Computed values

Rb₂Te₂ (Pbam, No. 55), gap: HSE06, wavelength: 500, thickness: 500 by r²SCAN+rVV10 with independent particles and HSE06's gap, at long wavelengths -> long-wave refractive index by independent particles 2.38, long-wave birefringence by independent particles 0.659
NaCuCO₃ (P2₁/m, No. 11), gap: HSE06, wavelength: 589, thickness: 500 by r²SCAN with independent particles and HSE06's gap, at long wavelengths -> long-wave refractive index by independent particles 1.84, long-wave birefringence by independent particles 0.284
MgTi₂Rh₂Sn₂ (I4̄2d, No. 122), gap: G0W0, wavelength: 589, thickness: 30 by r²SCAN with independent particles and G0W0's gap, at long wavelengths -> long-wave refractive index by independent particles 4.58, long-wave birefringence by independent particles 0.082
InSiTe3 (R-3), gap: HSE06, wavelength: 589, thickness: 50 by r²SCAN+rVV10 with independent particles and HSE06's gap, at long wavelengths -> long-wave refractive index by independent particles 3.30, long-wave birefringence by independent particles 0.343
NaSbSCl2 (Cmcm), gap: HSE06, wavelength: 589, thickness: 500 by r²SCAN with independent particles and HSE06's gap, at long wavelengths -> long-wave refractive index by independent particles 1.92, long-wave birefringence by independent particles 0.209
TlAuCl4 (C2/c), gap: HSE06, wavelength: 589, thickness: 500 by r²SCAN+rVV10 with independent particles and HSE06's gap, at long wavelengths -> long-wave refractive index by independent particles 2.12, long-wave birefringence by independent particles 0.442
SrMgSi (Pnma, No. 62), gap: HSE06, wavelength: 589, thickness: 500 by r²SCAN with independent particles and HSE06's gap, at long wavelengths -> long-wave refractive index by independent particles 3.97, long-wave birefringence by independent particles 0.296
NbOBr₂ (C2/m, No. 12), gap: HSE06, wavelength: 589, thickness: 500 by r²SCAN with independent particles and HSE06's gap, at long wavelengths -> long-wave refractive index by independent particles 2.39, long-wave birefringence by independent particles 0.402